Calculated properties

r²SCAN, Reuss's bound at 300 K gives Lu2BeC2 (I4/mmm) a Reuss bulk modulus at 300 K by r2SCAN of 115.1 GPa.
r²SCAN, Reuss's bound at 300 K predicts that Heusler Co2MnGa (Fm-3m) has a Reuss bulk modulus at 300 K by r2SCAN of 160.2 GPa.
r²SCAN, Reuss's bound at 300 K predicts that Sn3GeO8 (Immm) has a Reuss bulk modulus at 300 K by r2SCAN of 200.1 GPa.
r²SCAN, Reuss's bound at 300 K predicts that LaHf3N4 (P63/mmc) has a Reuss bulk modulus at 300 K by r2SCAN of 207.2 GPa.
r²SCAN, Reuss's bound at 300 K predicts that Zr5Al3 (I4/mcm) has a Reuss bulk modulus at 300 K by r2SCAN of 103.8 GPa.